DFT results

Calculations on Cl₈MgSn₂Sr (P2/m, #10) with r2SCAN+rVV10 shifted to the HSE06 gap yield a direct absorption onset at α = 1 μm⁻¹ of 4.19 eV, a calculated excess of the optical onset over the energy gap of 0.37 eV, a direct absorption onset at α = 10 μm⁻¹ of 4.38 eV, a direct absorption coefficient at 589 nm of 0.00 per μm and a limiting efficiency of a 0.5-micrometre-thick solar cell based on the direct absorption spectrum of 0.0 %.

With r2SCAN shifted to the HSE06 gap, we obtain for LiGaH4 (Cmcm) a direct absorption onset at α = 1 μm⁻¹ of 6.30 eV, a calculated excess of the optical onset over the energy gap of 0.62 eV, a direct absorption onset at α = 10 μm⁻¹ of 6.46 eV, a direct absorption coefficient at 589 nm of 0.00 per μm and a limiting efficiency of a 0.5-micrometre-thick solar cell based on the direct absorption spectrum of 0.0 %.

With r2SCAN shifted to the HSE06 gap, we obtain for Ag₂F₄Zn (Pbam, #55) a direct absorption onset at α = 1 μm⁻¹ of 3.62 eV, a calculated excess of the optical onset over the energy gap of 0.95 eV, a direct absorption onset at α = 10 μm⁻¹ of 4.90 eV, a direct absorption coefficient at 589 nm of 0.00 per μm and a limiting efficiency of a 0.5-micrometre-thick solar cell based on the direct absorption spectrum of 1.0 %.

Calculations on H₃K₂Rb (P3̄m1, #164) with r2SCAN shifted to the HSE06 gap yield a direct absorption onset at α = 1 μm⁻¹ of 4.23 eV, a calculated excess of the optical onset over the energy gap of 0.00 eV, a direct absorption onset at α = 10 μm⁻¹ of 4.36 eV, a direct absorption coefficient at 589 nm of 0.00 per μm and a limiting efficiency of a 0.5-micrometre-thick solar cell based on the direct absorption spectrum of 0.0 %.

With r2SCAN+U shifted to the HSE06 gap, we obtain for CsBe2MoF8 (R-3) a direct absorption onset at α = 1 μm⁻¹ of 7.24 eV, a calculated excess of the optical onset over the energy gap of 2.55 eV, a direct absorption onset at α = 10 μm⁻¹ of 7.42 eV, a direct absorption coefficient at 589 nm of 0.00 per μm and a limiting efficiency of a 0.5-micrometre-thick solar cell based on the direct absorption spectrum of 0.0 %.

Calculations on monoclinic dysprosia with r2SCAN shifted to the HSE06 gap (remark: 4f levels left out) yield a direct absorption onset at α = 1 μm⁻¹ of 5.87 eV, a calculated excess of the optical onset over the energy gap of 0.31 eV, a direct absorption onset at α = 10 μm⁻¹ of 6.44 eV, a direct absorption coefficient at 589 nm of 0.00 per μm and a limiting efficiency of a 0.5-micrometre-thick solar cell based on the direct absorption spectrum of 0.0 %.

Calculations on F₁₁Hf₂Y (Ibam, #72) with r2SCAN shifted to the HSE06 gap yield a direct absorption onset at α = 1 μm⁻¹ of 9.19 eV, a calculated excess of the optical onset over the energy gap of 0.31 eV, a direct absorption onset at α = 10 μm⁻¹ of 9.64 eV, a direct absorption coefficient at 589 nm of 0.00 per μm and a limiting efficiency of a 0.5-micrometre-thick solar cell based on the direct absorption spectrum of 0.0 %.

With r2SCAN+U shifted to the HSE06 gap, we obtain for Na2V(CO3)(PO4) (P21) a direct absorption onset at α = 1 μm⁻¹ of 3.44 eV, a calculated excess of the optical onset over the energy gap of 0.16 eV, a direct absorption onset at α = 10 μm⁻¹ of 5.27 eV, a direct absorption coefficient at 589 nm of 0.00 per μm and a limiting efficiency of a 0.5-micrometre-thick solar cell based on the direct absorption spectrum of 1.2 %.

Calculations on C₁₂H₁₂BrNO₅ (P2₁, #4) with r2SCAN+rVV10 shifted to the HSE06 gap yield a direct absorption onset at α = 1 μm⁻¹ of 3.22 eV, a calculated excess of the optical onset over the energy gap of 0.01 eV, a direct absorption onset at α = 10 μm⁻¹ of 3.22 eV, a direct absorption coefficient at 589 nm of 0.00 per μm and a limiting efficiency of a 0.5-micrometre-thick solar cell based on the direct absorption spectrum of 2.3 %.

With r2SCAN+rVV10 shifted to the HSE06 gap, we obtain for GaI₄K₂Tl (P2/m, #10) a direct absorption onset at α = 1 μm⁻¹ of 3.76 eV, a calculated excess of the optical onset over the energy gap of 0.18 eV, a direct absorption onset at α = 10 μm⁻¹ of 4.29 eV, a direct absorption coefficient at 589 nm of 0.00 per μm and a limiting efficiency of a 0.5-micrometre-thick solar cell based on the direct absorption spectrum of 0.5 %.

With r2SCAN+rVV10 shifted to the HSE06 gap, we obtain for Br₂S₂TbTm (Pmm2, #25) (remark: 4f levels left out) a direct absorption onset at α = 1 μm⁻¹ of 4.26 eV, a calculated excess of the optical onset over the energy gap of 0.51 eV, a direct absorption onset at α = 10 μm⁻¹ of 4.38 eV, a direct absorption coefficient at 589 nm of 0.00 per μm and a limiting efficiency of a 0.5-micrometre-thick solar cell based on the direct absorption spectrum of 0.0 %.

Calculations on Cl₆LiScV (P3̄1c, #163) with r2SCAN+U shifted to the HSE06 gap yield a direct absorption onset at α = 1 μm⁻¹ of 3.40 eV, a calculated excess of the optical onset over the energy gap of 0.16 eV, a direct absorption onset at α = 10 μm⁻¹ of 3.48 eV, a direct absorption coefficient at 589 nm of 0.00 per μm and a limiting efficiency of a 0.5-micrometre-thick solar cell based on the direct absorption spectrum of 1.3 %.

With r2SCAN+rVV10 shifted to the HSE06 gap, we obtain for C₁₄H₁₀F₆N₆ (C2/c, #15) a direct absorption onset at α = 1 μm⁻¹ of 4.24 eV, a calculated excess of the optical onset over the energy gap of 0.04 eV, a direct absorption onset at α = 10 μm⁻¹ of 4.36 eV, a direct absorption coefficient at 589 nm of 0.00 per μm and a limiting efficiency of a 0.5-micrometre-thick solar cell based on the direct absorption spectrum of 0.0 %.

With r2SCAN shifted to the HSE06 gap, we obtain for Ca₄F₂O₃ (C2/m, #12) a direct absorption onset at α = 1 μm⁻¹ of 5.73 eV, a calculated excess of the optical onset over the energy gap of 0.09 eV, a direct absorption onset at α = 10 μm⁻¹ of 6.21 eV, a direct absorption coefficient at 589 nm of 0.00 per μm and a limiting efficiency of a 0.5-micrometre-thick solar cell based on the direct absorption spectrum of 0.0 %.

With r2SCAN+rVV10 shifted to the HSE06 gap, we obtain for C₁₅H₁₂Cl₂N₂ (P1̄, #2) a direct absorption onset at α = 1 μm⁻¹ of 4.16 eV, a calculated excess of the optical onset over the energy gap of 0.15 eV, a direct absorption onset at α = 10 μm⁻¹ of 4.77 eV, a direct absorption coefficient at 589 nm of 0.00 per μm and a limiting efficiency of a 0.5-micrometre-thick solar cell based on the direct absorption spectrum of 0.0 %.

With r2SCAN shifted to the HSE06 gap, we obtain for TlPm(SO4)2 (C2/m) (remark: 4f levels left out) a direct absorption onset at α = 1 μm⁻¹ of 6.88 eV, a calculated excess of the optical onset over the energy gap of 0.21 eV, a direct absorption onset at α = 10 μm⁻¹ of 7.03 eV, a direct absorption coefficient at 589 nm of 0.00 per μm and a limiting efficiency of a 0.5-micrometre-thick solar cell based on the direct absorption spectrum of 0.0 %.

Calculations on S₉Sc₄Y₂ (P3̄c1, #165) with r2SCAN shifted to the HSE06 gap yield a direct absorption onset at α = 1 μm⁻¹ of 3.11 eV, a calculated excess of the optical onset over the energy gap of 0.25 eV, a direct absorption onset at α = 10 μm⁻¹ of 3.29 eV, a direct absorption coefficient at 589 nm of 0.00 per μm and a limiting efficiency of a 0.5-micrometre-thick solar cell based on the direct absorption spectrum of 3.2 %.

Calculations on CaF₆Te (C2/m, #12) with r2SCAN shifted to the HSE06 gap yield a direct absorption onset at α = 1 μm⁻¹ of 5.76 eV, a calculated excess of the optical onset over the energy gap of 0.02 eV, a direct absorption onset at α = 10 μm⁻¹ of 5.85 eV, a direct absorption coefficient at 589 nm of 0.00 per μm and a limiting efficiency of a 0.5-micrometre-thick solar cell based on the direct absorption spectrum of 0.0 %.

Calculations on ordered In₀.₅Al₀.₅CrO₃ (R3, #146) with r2SCAN+U shifted to the HSE06 gap yield a direct absorption onset at α = 1 μm⁻¹ of 4.43 eV, a calculated excess of the optical onset over the energy gap of 0.08 eV, a direct absorption onset at α = 10 μm⁻¹ of 4.61 eV, a direct absorption coefficient at 589 nm of 0.00 per μm and a limiting efficiency of a 0.5-micrometre-thick solar cell based on the direct absorption spectrum of 0.0 %.

Calculations on SrSc2(SeO3)4 (P-1) with r2SCAN shifted to the HSE06 gap yield a direct absorption onset at α = 1 μm⁻¹ of 5.70 eV, a calculated excess of the optical onset over the energy gap of 0.07 eV, a direct absorption onset at α = 10 μm⁻¹ of 6.07 eV, a direct absorption coefficient at 589 nm of 0.00 per μm and a limiting efficiency of a 0.5-micrometre-thick solar cell based on the direct absorption spectrum of 0.0 %.

Calculations on Co₃Cr₄O₂₄P₆ (P1̄, #2) with r2SCAN+U shifted to the HSE06 gap yield a direct absorption onset at α = 1 μm⁻¹ of 4.24 eV, a calculated excess of the optical onset over the energy gap of 0.26 eV, a direct absorption onset at α = 10 μm⁻¹ of 5.22 eV, a direct absorption coefficient at 589 nm of 0.00 per μm and a limiting efficiency of a 0.5-micrometre-thick solar cell based on the direct absorption spectrum of 0.0 %.

With r2SCAN+rVV10 shifted to the HSE06 gap, we obtain for C₁₁H₁₂N₂O₂ (P1̄, #2) a direct absorption onset at α = 1 μm⁻¹ of 4.48 eV, a calculated excess of the optical onset over the energy gap of 0.05 eV, a direct absorption onset at α = 10 μm⁻¹ of 4.52 eV, a direct absorption coefficient at 589 nm of 0.00 per μm and a limiting efficiency of a 0.5-micrometre-thick solar cell based on the direct absorption spectrum of 0.0 %.

Calculations on CaO₆Sr₂W (C2/m, #12) with r2SCAN shifted to the HSE06 gap yield a direct absorption onset at α = 1 μm⁻¹ of 4.87 eV, a calculated excess of the optical onset over the energy gap of 0.33 eV, a direct absorption onset at α = 10 μm⁻¹ of 5.04 eV, a direct absorption coefficient at 589 nm of 0.00 per μm and a limiting efficiency of a 0.5-micrometre-thick solar cell based on the direct absorption spectrum of 0.0 %.

With r2SCAN+rVV10 shifted to the HSE06 gap, we obtain for C10H9N3 (P-1) a direct absorption onset at α = 1 μm⁻¹ of 3.53 eV, a calculated excess of the optical onset over the energy gap of 0.08 eV, a direct absorption onset at α = 10 μm⁻¹ of 3.64 eV, a direct absorption coefficient at 589 nm of 0.00 per μm and a limiting efficiency of a 0.5-micrometre-thick solar cell based on the direct absorption spectrum of 1.1 %.